| compound | case | method | remark | result |
|---|---|---|---|---|
| HfF4(100) | ligand transfer F* + SiCl4 → Cl* + SiFCl3, which hands Cl to a top Hf atom (originally bonded to 6 F; already with 2 Cl in place of as many F), 1.52 nm² cell | r²SCAN+rVV10 | this method missed its lab check on barriers | E(TS) − E(adsorbed state) 1.27 eV; transition-state energy vs. reactants at infinite separation 0.90 eV; maximum energy climb along the path through desorption, from any state to a later one 1.27 eV |
| hydroxylated monoclinic HfO2(-111), with 2.3 terminal OH and 2.3 bridging OH per nm² | reaction O-Ti(OiPr)3* + H2O → O-Ti(OH)(OiPr)2* + iPrOH (co-reactant's ligand exchange; following O-H* + Ti(OiPr)4 → O-Ti(OiPr)3* + iPrOH; the grafted Ti is bonded to two O of the surface), 1.31 nm² cell | r²SCAN+rVV10 | this method missed its lab check on barriers; the barrier may be largely the molecule's release from another site | barrier height referenced to the adsorbed state 1.55 eV; saddle-point energy relative to the separated reactants 0.24 eV; barrier for the back reaction of the adsorbed products 0.09 eV |
| α-cristobalite SiO2(101) with a single-silanol surface concentration of 4.9 × 10¹⁴ cm⁻² | reaction O-H* + O-AlMe(OiPr)* → (O)2Al(OiPr)* + CH4 (later ligand exchange; following O-H* + AlMe2(OiPr) → O-AlMe(OiPr)* + CH4; the grafted Al is bonded to one O and one OH of the surface), 1.63 nm² supercell | HSE06-D3(BJ)//r²SCAN+rVV10 with a CCSD(T) cluster correction | r2SCAN+rVV10 missed its lab check on barriers | reaction barrier 0.97 eV; transition-state energy relative to the adsorbed products 1.71 eV |
| β-Ga2O3(010), hydroxylated, terminal OH 5.8 nm⁻², bridging OH 5.8 nm⁻² | reaction O-Sn(iPr)(NMe2)2* + H2O → O-Sn(iPr)(NMe2)(OH)* + HNMe2 (co-reactant's ligand exchange; following O-H* + Sn(iPr)(NMe2)3 → O-Sn(iPr)(NMe2)2* + HNMe2; the grafted Sn is bonded to one O and two OH of the surface), 1.37 nm² surface cell | rev-vdW-DF2//r²SCAN+rVV10 | r2SCAN+rVV10 missed its lab check on barriers; a barrierless path may exist; a higher saddle may lie on the way; the barrier may be largely the molecule's release from another site; the reference surface relaxed to a lower form | barrier height referenced to the adsorbed state 0.66 eV; saddle-point energy relative to the separated reactants -0.25 eV; barrier for the back reaction of the adsorbed products 0.34 eV |
| hydrogen-terminated (100) surface of Si0.5Ge0.5 (2×1 reconstruction, one H per dimer atom) | reaction Si-H* + InMe3 → Si-InMe2* + CH4 (ligand exchange on a hydrogen-ended surface), 1.22 nm² surface cell | rev-vdW-DF2//r²SCAN+rVV10 | not checked against measurements; one random arrangement of the alloy | barrier height referenced to the adsorbed state 1.01 eV; saddle-point energy relative to the separated reactants 0.55 eV; barrier for the back reaction of the adsorbed products 1.90 eV; overall barrier height, largest energy difference between any state and a later, higher one, counting desorption 1.01 eV |
| otherwise Cl-terminated Ge(001)-(2×1) | reaction Cl* + H* → HCl(g) (recombinative desorption) at the two atoms of one dimer (Ge-Cl and Sn-H), 2.56 nm² surface cell | HSE06-D3(BJ)//r²SCAN+rVV10 | r2SCAN+rVV10 missed its lab check on barriers | ΔE‡ 1.47 eV; barrier for the back reaction of the adsorbed products 0.68 eV; overall barrier height, largest energy difference between any state and a later, higher one, counting desorption 1.48 eV |
| AlN(10-10) with NH2 on every surface Al and H on every surface N, one per atom | reaction N-H* + N-Ta(NH2)4* → (N)2Ta(NH2)3* + NH3 (condensation; following N-H* + TaCl5 → N-TaCl4* + HCl and then N-TaCl4* + NH3 → N-TaCl3(NH2)* + HCl and then N-TaCl3(NH2)* + NH3 → N-TaCl2(NH2)2* + HCl and then N-TaCl2(NH2)2* + NH3 → N-TaCl(NH2)3* + HCl and then N-TaCl(NH2)3* + NH3 → N-Ta(NH2)4* + HCl; the grafted Ta is bonded to one N of the surface), 0.93 nm² surface cell | rev-vdW-DF2//r²SCAN+rVV10 | not checked against measurements; a surface group had already gained or lost an atom, unlike in the equation; the starting fragment isn't quite the equation's | forward barrier from an intermediate state 0.52 eV; reverse barrier from an intermediate 0.48 eV |
| β-Si3N4(0001) with a mixed termination of 6.0 OH nm⁻² and 6.0 NH nm⁻² | etch step (*N)2(*NH)SiF + HF(g) → (*N)2SiF2···*NH2 (HF adding across the Si-N back bond (to *NH), with a neighbouring group of the surface as the proton's relay), 1.50 nm² surface cell | HSE06-D3(BJ)//r²SCAN+rVV10 with a ωB97M-V cluster correction | r2SCAN+rVV10 missed its lab check on barriers; the surface is metastable, as it has a lower form | E_act (adsorbed reactants → TS) 1.37 eV |
| bare Si(100), with buckled dimers (p(2×2)) | reaction SiH2(NHtBu)2 → SiH2(NHtBu)* + NHtBu* (dissociative adsorption), 1.18 nm² cell | r²SCAN+rVV10 | this method missed its lab check on barriers; crowded by its periodic images | E_act (adsorbed reactants → TS) 0.48 eV; relative energy of the TS (separated reactants = 0) -1.50 eV; reverse barrier 1.08 eV; overall energy barrier (largest rise from any state to a subsequent one) 0.48 eV |
| otherwise adsorbate-free AlAs(110) surface | reaction AsH2* → AsH* + H* (decomposition of an adsorbed fragment; the group's H moves to a surface As atom that is three or more bonds from its site) at two bonded surface atoms (Al-AsH2 and As-H), 1.36 nm² surface cell | r²SCAN+rVV10 | this method missed its lab check on barriers; a lower path may exist | ΔE‡ 1.43 eV; reverse barrier 0.49 eV |
| GaN(0001) with 0.75 ML Cl (relative to top-layer Ga) | etch step *GaCl + *N + HF(g) + H2O(g) → *GaCl-F + *N-H + H2O(g), where F is shared with Ga and Ga (HF splitting its H-F bond over GaCl and N, with H2O as the proton's relay), site with one N atom initially bonded to four Ga atoms (1.93, 1.94, 1.95, 1.98 Å), 1.05 nm² surface cell | rev-vdW-DF2//r²SCAN+rVV10 | not checked against measurements; a higher saddle may lie on the way; other bonds change too; the polar slab has an unscreened field; the saddle covers only a later part of the step | E(TS) − E(adsorbed state) 1.94 eV; transition-state energy vs. reactants at infinite separation 0.96 eV; maximum energy climb along the path through desorption, from any state to a later one 1.94 eV |
| adsorbate-free amorphous InGaZnO4 | etch step (*Br)(*O)2ZnBr → the surface without it + ZnBr2(g) (ZnBr2 leaving; once the site has reacted with 2 HBr), at the Zn that starts bonded to O at 1.92, O at 2.03, Br at 2.33 and Br at 2.63 Å, whose 1.92 Å bond breaks, whose 2.03 Å bond breaks, 1.16 nm² cell | rev-vdW-DF2//r²SCAN+rVV10 | not checked against measurements; a higher saddle may lie on the way; it's only for a move to another site; one patch of a glass that a learned potential made; other bonds change too; the saddle covers only part of the step; the saddle may be that of another motion | E_act 0.79 eV; transition-state energy relative to the adsorbed products 0.36 eV; overall activation barrier including desorption (largest uphill energy difference from any state to a later one) 1.71 eV |
| clean InAs(110) surface | etch step PF3(g) → F (on 1 In) + PF2 (on 1 As) (PF3 breaking its P-F bond), 1.57 nm² surface cell | rev-vdW-DF2//r²SCAN+rVV10 | not checked against measurements; the saddle may be that of another motion | E_act (adsorbed reactants → TS) 0.56 eV; relative TS energy (separated reactants = 0) 0.26 eV; reverse barrier 0.22 eV; overall energy barrier (largest rise from any state to a later one) 0.56 eV |
| diamond (111) (H-terminated apart from the reacting site) | reaction H(g) + SiH3* → SiH2* + H2(g) (abstraction by a radical) at a surface C atom, H bonded to a neighbouring C, A = 0.88 nm² per cell | ωB97M-V//r²SCAN+rVV10 | r2SCAN+rVV10 missed its lab check on barriers | barrier height referenced to the adsorbed state -0.03 eV; saddle-point energy relative to the separated reactants 0.06 eV; barrier for the back reaction of the adsorbed products 0.71 eV; overall barrier height, largest energy difference between any state and a later, higher one, counting desorption 0.08 eV |
| 2×1 reconstructed (001) surface of 3C-SiC covered with H | reaction SiCl2(g) + H* → SiHCl2* (insertion in a surface bond) at a surface Si atom, 1.52 nm² surface cell | r²SCAN+rVV10 | not checked against measurements | barrier height referenced to the adsorbed state 0.53 eV; saddle-point energy relative to the separated reactants 0.08 eV; reverse barrier 1.81 eV; overall energy barrier (largest rise from any state to a later one) 0.53 eV |
| clean GaSb(110) surface | etch step Cl2(g) → Cl (on 1 Ga) + Cl (on 1 Sb) (Cl2 breaking its Cl-Cl bond), 1.58 nm² surface cell | r²SCAN+rVV10 | not checked against measurements; no saddle was found | activation energy relative to the start of the reaction path 0.00 eV |